Simulation summary

the CHCHCHCHCCH* + O* → CHCCHCHCCH* + OH* step on the (111) surface of Mo was studied in optB88-vdW//rev-vdW-DF2 (remark: the same calculation in rev-vdW-DF2 missed its lab check), where its reaction barrier referenced to the separately adsorbed reactants equals 1.43 eV. Within optB88-vdW//rev-vdW-DF2, the reaction Ru(Me-amd)2(CO)2* + H* → Ru(Me-amd)(CO)2* + HMe-amd* on Ru(0001) (HMe-amd: N,N'-dimethylacetamidine, Me-amd: N,N'-dimethylacetamidinate) (remark: the same calculation in rev-vdW-DF2 missed its lab check; the saddle is only one stage's, and another may be higher; DFT didn't follow the whole path) is found to have a reaction barrier referenced to the separately adsorbed reactants of 0.80 eV. the reaction Rh(acac)(CO)2* + O* → Rh(CO)2* + CH3C(O)2CHC(CH3)O* on Rh(111) precovered with 5.1 O per nm² (1.57 nm² cell, acac: acetylacetonate) was studied in rev-vdW-DF2 (remark: this method missed its lab check on clean surfaces' barriers; the barrier may be too low, as DFT didn't follow the whole path; DFT didn't follow the whole path), where its reaction barrier referenced to the separately adsorbed reactants equals 1.71 eV. Within r2SCAN+rVV10//rev-vdW-DF2, the reaction Ir(MeCp)(cod)* + H* → Ir(cod)* + MeCpH* on Ir(111) (MeCpH: 1-methylcyclopentadiene, cod: 1,5-cyclooctadiene) (remark: the same calculation in rev-vdW-DF2 missed its lab check; the saddle is only one stage's, and another may be higher; DFT didn't follow the whole path) is found to have a reaction barrier referenced to the separately adsorbed reactants of 0.84 eV.